First-principles data

| formula | symmetry | theory | remark | highest zone-center phonon frequency [cm-1] |
|---|---|---|---|---|
| tetragonal TaNbRu₆ | #123 | PET-OMat-S (machine-learned potential) | without LO-TO splitting | 195 |
| monoclinic Co₂PdFe | #11 | MACE-MPA-0 (machine-learned potential) | without LO-TO splitting | 222 |